Simulation summary

ordered WSe$_{0.5}$Te$_{1.5}$ (P2/m), 2D sheet, 1L nanosheet by r²SCAN => hole mass (harmonic mean over directions) 0.426 m_e
AgAuHgO4 (P-1) by r²SCAN (remark: doubtful) => hole mass (harmonic mean over directions) 2.186 m_e
SrGa2S4 (I422) by HSE12 => hole mass (harmonic mean over directions) 0.809 m_e
PbAl$_2$ZrO$_6$ (P-3m1) by r²SCAN+rVV10 => hole mass (harmonic mean over directions) 1.490 m_e
Co$_2$Ge$_3$O$_8$ (C2/m) by HSE12s (remark: doubtful) => hole mass (harmonic mean over directions) 2.287 m_e
In$_3$P$_2$As (C2) by PBEsol+D3 (remark: doubtful: the gap is so narrow that the bands may be inverted) => hole mass (harmonic mean over directions) 0.048 m_e
BaPb$_3$Ca$_4$Te$_8$ (I4/mmm) by PBEsol (remark: doubtful) => hole mass (harmonic mean over directions) 0.152 m_e
AgCd$_2$AlTe$_4$ (I-42m) by PBEsol => hole mass (harmonic mean over directions) 0.226 m_e, shear modulus (Hill average) 15.56 GPa, Young's modulus (Hill average) 41.90 GPa, elastic constant C11 58.89 GPa, elastic constant C12 38.60 GPa, elastic constant C13 39.14 GPa
Sb$_2$STe$_2$ (R-3m), 2D sheet, layer count 2 by LDA => hole mass (harmonic mean over directions) 0.217 m_e
Ba$_2$MgS$_2$I$_2$ (I4/mmm) by r²SCAN => hole mass (harmonic mean over directions) 0.878 m_e
In4AsPSb2 (I-4) by HSE06 => hole mass (harmonic mean over directions) 0.082 m_e, energy of mixing from In2PSb and In2AsSb in the I-42d structure 0.536 meV/atom
Lu$_2$Sc$_2$Cu$_4$O$_4$SeS$_3$ (I4mm) by PBEsol => hole mass (harmonic mean over directions) 0.641 m_e
ordered Cd$_{0.5}$Zn$_{0.5}$SiAs$_2$ (I-4) by LDA => hole mass (harmonic mean over directions) 0.131 m_e
InSbO3 (R-3) by PBEsol+D3 => hole mass (harmonic mean over directions) 2.067 m_e
CdHgZn2Te3Se (Pm) by PBEsol (remark: doubtful: the gap is so narrow that the bands may be inverted) => hole mass (harmonic mean over directions) 0.095 m_e
ordered CsRhSe$_{1.5}$S$_{0.5}$ (Cm) by HSE06 (remark: doubtful) => hole mass (harmonic mean over directions) 1.067 m_e